Computed values

Q: What does transition-state theory on PBEsol with r2SCAN+rVV10's prefactor give for one Cu adatom on the Al(111) surface biaxially compressed by 3% (remark: not checked against measurements; the prefactor is assumed, and may be tenfold off)?
A: The k_ex per path, adatom ↔ surface atom (T = 25 °C) is 5000 s⁻¹, the k_ex per path, adatom ↔ surface atom (T = 100 °C) is 280000 s⁻¹, the k_ex per path, adatom ↔ surface atom (T = 250 °C) is 2.6e+07 s⁻¹ and the k_ex per path, adatom ↔ surface atom (T = 400 °C) is 3.3e+08 s⁻¹.